First-principles data

* SiF3CH3 adsorbed on Si-terminated ZrSi2(021) (axes c < a < b): optB88-vdW//rev-vdW-DF2 (remark: the same calculation in rev-vdW-DF2 missed its lab check) adsorption energy (negative if bound) -0.37 eV, formation energy (against CH4(g), SiH4(g), HF(g) and H2(g)) -4.39 eV